Relaxed structures from a DFT study of N on C's site next to N on C's site in SiC (P63mc)

They can include metastable forms and reference structures, such as a clean host or a free molecule. Learned potentials proposed many of the starting structures, and made any amorphous part.

A periodic cell (C198N2Si200), relaxed in r2SCAN:
400
Lattice="15.3894 0 0 -7.6947 13.3276 0 0 0 20.1543" pbc="T T T"
Si -0.001 0 -0.001
Si 3.078 0 0
Si 6.156 0.001 -0.001
Si 9.232 0.001 -0.001
Si 12.31 0 0
Si -1.54 2.666 -0.001
Si 1.539 2.666 -0.001
Si 4.618 2.666 -0.001
Si 7.694 2.667 -0.001
Si 10.77 2.666 -0.001
Si -0.001 5.331 0
Si 3.079 5.331 -0.002
Si 6.157 5.331 -0.001
Si 9.231 5.331 -0.001
Si 12.309 5.331 -0.002
Si -1.54 7.997 0
Si 1.539 7.997 0
Si 4.617 7.996 -0.001
Si 7.694 7.997 -0.001
Si 10.771 7.996 -0.001
Si -6.156 10.663 0
Si -3.078 10.663 0
Si -0.001 10.662 0
Si 3.077 10.663 0
Si 6.155 10.663 0
C -0.001 0 1.889
C 3.078 -0.001 1.889
C 6.156 0 1.89
C 9.232 0 1.89
C 12.31 -0.001 1.889
C -1.54 2.665 1.888
C 1.539 2.665 1.888
C 4.618 2.665 1.89
C 7.694 2.664 1.891
C 10.77 2.665 1.89
C -0.001 5.33 1.889
C 3.079 5.33 1.888
C 6.157 5.329 1.891
C 9.231 5.329 1.891
C 12.31 5.33 1.888
C -1.54 7.995 1.889
C 1.539 7.995 1.889
C 4.617 7.995 1.889
C 7.694 7.995 1.89
C 10.771 7.995 1.889
C -6.156 10.662 1.889
C -3.078 10.662 1.89
C -0.001 10.661 1.89
C 3.077 10.662 1.89
C 6.155 10.662 1.889
Si -0.001 1.777 2.519
Si 3.078 1.777 2.519
Si 6.157 1.776 2.523
Si 9.232 1.776 2.523
Si 12.311 1.777 2.519
Si -1.54 4.442 2.519
Si 1.539 4.442 2.519
Si 4.617 4.442 2.521
Si 7.694 4.438 2.527
Si 10.771 4.442 2.521
Si -3.079 7.107 2.52
Si -0.001 7.107 2.52
Si 3.078 7.107 2.52
Si 6.156 7.106 2.521
Si 9.232 7.106 2.521
Si -4.618 9.772 2.519
Si -1.54 9.772 2.519
Si 1.539 9.772 2.519
Si 4.617 9.772 2.519
Si 7.694 9.773 2.519
Si -6.156 12.439 2.52
Si -3.078 12.439 2.521
Si -0.001 12.438 2.521
Si 3.076 12.439 2.521
Si 6.155 12.439 2.52
C -0.001 1.777 4.415
C 3.077 1.776 4.414
C 6.156 1.773 4.422
C 9.232 1.773 4.422
C 12.311 1.776 4.414
C -1.54 4.442 4.415
C 1.539 4.442 4.415
C 4.617 4.441 4.417
C 7.694 4.432 4.429
C 10.771 4.441 4.417
C -3.079 7.106 4.416
C -0.001 7.106 4.415
C 3.078 7.106 4.416
C 6.156 7.104 4.418
C 9.232 7.104 4.418
C -4.618 9.772 4.415
C -1.54 9.771 4.415
C 1.539 9.771 4.415
C 4.617 9.772 4.415
C 7.694 9.773 4.414
C -6.156 12.439 4.415
C -3.077 12.438 4.419
C -0.001 12.436 4.418
C 3.076 12.438 4.419
C 6.155 12.439 4.415
Si -0.001 0 5.038
Si 3.078 -0.001 5.038
Si 12.311 -0.001 5.038
Si -1.54 2.665 5.038
Si 1.539 2.665 5.038
Si 4.615 2.664 5.038
Si 10.773 2.664 5.038
Si -0.001 5.329 5.039
Si 3.079 5.329 5.041
Si 6.156 5.327 5.048
Si 9.233 5.327 5.048
Si 12.31 5.329 5.041
Si -1.54 7.994 5.038
Si 1.539 7.994 5.038
Si 4.618 7.994 5.04
Si 7.694 7.995 5.039
Si 10.771 7.994 5.04
Si -3.079 10.659 5.038
Si -0.001 10.657 5.038
Si 3.078 10.659 5.038
Si 6.156 10.661 5.038
Si 9.233 10.661 5.038
Si -1.537 13.325 5.044
Si 1.536 13.325 5.044
Si 7.694 2.653 5.059
C -0.001 0.001 6.928
C 3.079 -0.001 6.928
C 12.309 -0.001 6.928
C 1.539 2.665 6.928
C 4.617 2.663 6.925
C 10.771 2.663 6.925
C 13.849 2.665 6.928
C -0.001 5.329 6.928
C 3.08 5.329 6.93
C 6.157 5.323 6.938
C 9.231 5.323 6.938
C 12.309 5.329 6.93
C -1.541 7.993 6.927
C 1.539 7.993 6.927
C 4.618 7.994 6.927
C 7.694 7.997 6.926
C 10.77 7.994 6.927
C -6.156 10.663 6.927
C -3.08 10.658 6.926
C -0.001 10.656 6.927
C 3.079 10.658 6.926
C 6.155 10.663 6.927
C -1.536 13.322 6.94
C 1.535 13.322 6.94
C 7.694 2.639 6.97
Si 1.54 0.889 7.557
Si 4.618 0.889 7.554
Si 7.694 0.859 7.593
Si 10.77 0.889 7.554
Si 13.849 0.889 7.557
Si 6.155 3.543 7.571
Si 9.233 3.543 7.571
Si -0.001 3.553 7.559
Si 3.08 3.553 7.56
Si 12.309 3.553 7.56
Si -1.541 6.216 7.559
Si 1.54 6.216 7.559
Si 4.619 6.219 7.568
Si 7.694 6.223 7.567
Si 10.77 6.219 7.568
Si -3.08 8.88 7.558
Si -0.001 8.878 7.557
Si 3.079 8.88 7.558
Si 6.156 8.885 7.56
Si 9.232 8.885 7.56
Si -4.617 11.549 7.557
Si -1.541 11.539 7.558
Si 1.54 11.539 7.558
Si 4.616 11.549 7.557
Si 7.694 11.551 7.558
N 7.694 0.693 9.391
C 4.648 0.888 9.45
C 10.74 0.888 9.45
C 1.547 0.89 9.454
C 13.842 0.89 9.454
C -0.001 3.551 9.455
C 3.081 3.551 9.457
C 6.112 3.563 9.453
C 9.276 3.563 9.453
C 12.308 3.551 9.457
C -1.54 6.215 9.454
C 1.539 6.215 9.454
C 4.616 6.232 9.458
C 7.694 6.245 9.455
C 10.773 6.232 9.458
C -3.077 8.885 9.453
C -0.001 8.876 9.452
C 3.076 8.885 9.453
C 6.153 8.894 9.455
C 9.235 8.894 9.455
C -1.541 11.536 9.453
C 1.54 11.536 9.453
C -4.614 11.553 9.453
C 4.613 11.553 9.453
C 7.694 11.555 9.454
Si -1.512 13.31 10.047
Si 1.511 13.31 10.047
Si -0.001 0.003 10.075
Si 3.091 0 10.074
Si 12.297 0 10.074
Si 1.541 2.668 10.077
Si 4.619 2.663 10.078
Si 10.77 2.663 10.078
Si 13.847 2.668 10.077
Si -0.001 5.33 10.077
Si 3.085 5.334 10.077
Si 6.169 5.347 10.112
Si 9.219 5.347 10.112
Si 12.304 5.334 10.077
Si -4.616 8.002 10.078
Si -1.541 7.992 10.076
Si 1.54 7.992 10.076
Si 4.615 8.002 10.078
Si 7.694 8.01 10.08
Si -0.001 10.648 10.074
Si -6.155 10.667 10.077
Si -3.079 10.657 10.075
Si 3.078 10.657 10.075
Si 6.154 10.667 10.077
Si 7.694 3.274 10.349
C 6.175 0.001 11.936
C 9.213 0.001 11.936
C -0.001 0.007 11.965
C 3.085 0.007 11.962
C 12.304 0.007 11.962
N 7.694 2.531 12.05
C 1.546 2.668 11.967
C 4.653 2.671 11.969
C 10.736 2.671 11.969
C 13.842 2.668 11.967
C -3.073 5.332 11.967
C -0.001 5.331 11.966
C 3.071 5.332 11.967
C 6.096 5.388 11.993
C 9.292 5.388 11.993
C -4.61 8.019 11.968
C -1.54 7.996 11.966
C 1.538 7.996 11.966
C 4.609 8.019 11.968
C 7.694 8.009 11.972
C -6.155 10.673 11.967
C -3.074 10.668 11.964
C -0.001 10.656 11.964
C 3.073 10.668 11.964
C 6.154 10.673 11.967
Si 7.694 4.513 12.429
Si 6.151 1.738 12.611
Si 9.237 1.738 12.611
Si -0.001 1.781 12.597
Si 3.088 1.781 12.598
Si 12.3 1.781 12.598
Si -1.539 4.447 12.596
Si 1.538 4.447 12.596
Si 4.609 4.462 12.608
Si 10.779 4.462 12.608
Si -3.082 7.112 12.596
Si -0.001 7.108 12.596
Si 3.081 7.112 12.596
Si 6.142 7.139 12.613
Si 9.247 7.139 12.613
Si -4.614 9.786 12.596
Si -1.54 9.771 12.595
Si 1.539 9.771 12.595
Si 4.613 9.786 12.596
Si 7.694 9.785 12.598
Si -6.154 12.447 12.595
Si -3.074 12.44 12.583
Si -0.001 12.428 12.593
Si 3.073 12.44 12.583
Si 6.153 12.447 12.595
C 7.694 4.436 14.415
C -0.001 1.781 14.492
C 3.08 1.78 14.491
C 6.159 1.775 14.484
C 9.229 1.775 14.484
C 12.308 1.78 14.491
C -1.54 4.445 14.492
C 1.538 4.445 14.492
C 4.613 4.443 14.496
C 10.775 4.443 14.496
C -3.08 7.11 14.493
C -0.001 7.109 14.492
C 3.079 7.11 14.493
C 6.157 7.121 14.502
C 9.231 7.121 14.502
C -4.616 9.78 14.493
C -1.54 9.774 14.491
C 1.538 9.774 14.491
C 4.615 9.78 14.493
C 7.694 9.783 14.494
C -6.154 12.445 14.49
C -3.072 12.444 14.482
C -0.001 12.438 14.487
C 3.071 12.444 14.482
C 6.153 12.445 14.49
Si -0.001 0.004 15.114
Si 3.08 0.003 15.112
Si 12.308 0.003 15.112
Si -1.54 2.669 15.114
Si 1.539 2.669 15.114
Si 4.616 2.67 15.115
Si 7.694 2.684 15.095
Si 10.773 2.67 15.115
Si -3.079 5.334 15.117
Si -0.001 5.333 15.116
Si 3.078 5.334 15.117
Si 6.168 5.329 15.089
Si 9.221 5.329 15.089
Si -4.618 8.002 15.118
Si -1.54 7.997 15.115
Si 1.539 7.997 15.115
Si 4.617 8.002 15.118
Si 7.694 8.007 15.122
Si -6.156 10.668 15.115
Si -3.077 10.665 15.113
Si -0.001 10.659 15.114
Si 3.076 10.665 15.113
Si 6.154 10.668 15.115
Si -1.537 13.325 15.116
Si 1.536 13.325 15.116
C -0.001 0.002 17.003
C 3.079 0.001 17.002
C 6.156 0.002 17.002
C 9.232 0.002 17.002
C 12.309 0.001 17.002
C -1.54 2.667 17.004
C 1.539 2.667 17.004
C 4.619 2.666 17.003
C 7.694 2.67 16.991
C 10.77 2.666 17.003
C -3.079 5.333 17.005
C -0.001 5.332 17.005
C 3.078 5.333 17.005
C 6.16 5.331 16.99
C 9.228 5.331 16.99
C -4.617 8 17.007
C -1.54 7.998 17.005
C 1.539 7.998 17.005
C 4.616 8 17.007
C 7.694 8.002 17.01
C -6.156 10.666 17.005
C -3.077 10.665 17.003
C -0.001 10.663 17.004
C 3.076 10.665 17.003
C 6.155 10.666 17.005
Si 1.539 0.89 17.634
Si 4.617 0.89 17.635
Si 7.694 0.894 17.63
Si 10.771 0.89 17.635
Si 13.849 0.89 17.634
Si -0.001 3.555 17.634
Si 3.079 3.555 17.634
Si 6.158 3.558 17.629
Si 9.231 3.558 17.629
Si 12.31 3.555 17.634
Si -1.54 6.221 17.636
Si 1.539 6.221 17.636
Si 4.621 6.22 17.629
Si 7.694 6.221 17.629
Si 10.768 6.22 17.629
Si -3.078 8.887 17.635
Si -0.001 8.885 17.635
Si 3.077 8.887 17.635
Si 6.155 8.888 17.637
Si 9.233 8.888 17.637
Si -4.617 11.552 17.635
Si -1.539 11.552 17.635
Si 1.538 11.552 17.635
Si 4.616 11.552 17.635
Si 7.694 11.553 17.635
C 1.539 0.889 19.53
C 4.617 0.889 19.53
C 7.694 0.891 19.527
C 10.771 0.889 19.53
C 13.849 0.889 19.53
C -0.001 3.554 19.53
C 3.079 3.554 19.53
C 6.156 3.555 19.527
C 9.232 3.555 19.527
C 12.31 3.554 19.53
C -1.54 6.22 19.531
C 1.539 6.22 19.531
C 4.619 6.219 19.528
C 7.694 6.22 19.528
C 10.769 6.219 19.528
C -3.078 8.886 19.531
C -0.001 8.885 19.531
C 3.077 8.886 19.531
C 6.155 8.887 19.532
C 9.233 8.887 19.532
C -4.617 11.551 19.53
C -1.539 11.552 19.531
C 1.538 11.552 19.531
C 4.616 11.551 19.53
C 7.694 11.552 19.531
